Computed values

formula & system & method & remark & charge state stable throughout the band gap of Si$_{0.75}$Ge$_{0.25}$ [e] \\
\hline
an O vacancy with added N near the interface of SiO2 on Si0.75Ge0.25(001) strained to Si & 0.3 Å into the Si0.75Ge0.25 from interface 1 & TASK & one site in one model; shallow levels aren't counted & -1 \\